Computed values

thermal ALD of Ir on Ir(111) from Ir(C2H4)2(acac), then CH3OH, doses: 10 Pa for 2 s then 100 Pa for 10 s, with 5 s purges, acac: acetylacetonate by a mean-field microkinetic model on rev-vdW-DF2 (worse than guessing on published processes) (remark: this model missed its lab check; the model has no sink for the precursor's carbon, so any that stays limits growth; no growth of Ir, with solid C favoured; that may be false, as this functional puts deposition too far uphill) => net Ir growth per cycle at 200 °C 0.00 atoms/nm², net Ir growth per cycle at 300 °C 0.074 atoms/nm²